PBEsol on HSE06 bands + spin-orbit coupling predicts that HfSiC₂ (P3m1) has an isotropically averaged electron mobility μ_e at 300 K of 570.3 cm² V⁻¹ s⁻¹, a mobility of electrons within the basal plane at T = 300 K of 790.6 cm² V⁻¹ s⁻¹, a μ_n (∥ c, T = 300 K) of 129.7 cm² V⁻¹ s⁻¹, a μ_n (∥ stress, 300 K) of 790.6 cm² V⁻¹ s⁻¹, an average electron mobility perpendicular to the stress at 300 K of 460.2 cm² V⁻¹ s⁻¹ and a directionally averaged hole mobility at 300 K of 28.21 cm² V⁻¹ s⁻¹. PBEsol on HSE06 bands + spin-orbit coupling predicts that hexagonal zinc sulphide has an isotropically averaged electron mobility μ_e at 300 K of 458.9 cm² V⁻¹ s⁻¹, a mobility of electrons within the basal plane at T = 300 K of 451.7 cm² V⁻¹ s⁻¹, a μ_n (∥ c, T = 300 K) of 473.2 cm² V⁻¹ s⁻¹, a μ_n (∥ stress, 300 K) of 473.2 cm² V⁻¹ s⁻¹, an average electron mobility perpendicular to the stress at 300 K of 451.7 cm² V⁻¹ s⁻¹ and a directionally averaged hole mobility at 300 K of 41.02 cm² V⁻¹ s⁻¹. As measured, ZnS (cubic, F-43m) has a hole mobility of 0.001 m²/(V s) (298 K). As measured, ZnS (sphalerite, F-43m) has an electron mobility of 180 cm²/(V s) (298 K). As measured, ZnS (wurtzite, P63mc) has an electron mobility of 165 cm²/(V s) (along c, drift mobility). As measured, ZnS (α, wurtzite, P63mc) has an electron mobility of 165 cm²/(V s) (in the basal plane). PBEsol on HSE06 bands + spin-orbit coupling gives sphalerite-type cadmium selenide (+0.8% (001) biaxial strain) an isotropically averaged electron mobility μ_e at 300 K of 752.2 cm² V⁻¹ s⁻¹, a 300 K electron mobility averaged within the strain plane of 752.1 cm² V⁻¹ s⁻¹, a μ_n (300 K, normal to strain plane) of 752.3 cm² V⁻¹ s⁻¹, a directionally averaged hole mobility at 300 K of 52.38 cm² V⁻¹ s⁻¹, a 300 K average hole mobility in the plane of the applied strain of 48.07 cm² V⁻¹ s⁻¹ and an out-of-plane hole mobility at 300 K (normal to the strain plane) of 60.99 cm² V⁻¹ s⁻¹. In experiments on unstrained CdSe (zincblende, F-43m), the hole mobility is 10 cm²/(V s) (intrinsic). In experiments on unstrained CdSe (β, F-43m), the electron mobility is 500 cm²/(V s) (single crystal, 300 K, largest measured, nearly pure). PBEsol on HSE06 bands + spin-orbit coupling gives TiSiC₂ (P4̄m2) (+2% (110) biaxial strain) (remark: doubtful) an isotropically averaged electron mobility μ_e at 300 K of 743.0 cm² V⁻¹ s⁻¹, a 300 K electron mobility averaged within the strain plane of 865.1 cm² V⁻¹ s⁻¹, a μ_n (300 K, normal to strain plane) of 498.6 cm² V⁻¹ s⁻¹, a directionally averaged hole mobility at 300 K of 266.3 cm² V⁻¹ s⁻¹, a 300 K average hole mobility in the plane of the applied strain of 346.4 cm² V⁻¹ s⁻¹ and an out-of-plane hole mobility at 300 K (normal to the strain plane) of 106.1 cm² V⁻¹ s⁻¹.